DFT results

[LAK on r²SCAN geometries] InAs (space group F-43m) doped with 6.6×10²⁰ cm⁻³ Se occupying 3.7% of the As sublattice, non-SOC calculation, ordered array of charge-neutral dopants, undoped r2SCAN+rVV10 cell parameters (remark: not checked against measurements): Fermi-surface band velocity as a fraction of the undoped band's, corrected for folding by the dopant superlattice = 0.98, Bloch character of the unfolded band at the Fermi energy = 93 %, projection of the band onto Se atoms at the Fermi surface = 2.5 %, wavefunction weight of the undoped band on the replaced atom at k_F = 1.4 %
[TASK on r²SCAN geometries] C-doped GaAs (F-43m, 6.25% of As sites substituted, 1.4×10²¹ cm⁻³), periodic dopants in charge state q = 0, undoped lattice parameters from r2SCAN, w/o SOC (remark: not checked against measurements): Fermi-surface band velocity as a fraction of the undoped band's, corrected for folding by the dopant superlattice = 0.96, Bloch character of the unfolded band at the Fermi energy = 93 %, projection of the band onto C atoms at the Fermi surface = 2.4 %, wavefunction weight of the undoped band on the replaced atom at k_F = 4.5 %
[TASK on r²SCAN geometries] Si (Fd-3m) with Sb on 0.781% of the Si sites (3.9×10²⁰ cm⁻³), periodic array of neutral dopants, at the undoped r2SCAN lattice, no spin-orbit coupling (remark: not checked against measurements): Fermi-surface band velocity as a fraction of the undoped band's, corrected for folding by the dopant superlattice = 1, Bloch character of the unfolded band at the Fermi energy = 96 %, projection of the band onto Sb atoms at the Fermi surface = 3.4 %, wavefunction weight of the undoped band on the replaced atom at k_F = 0.8 %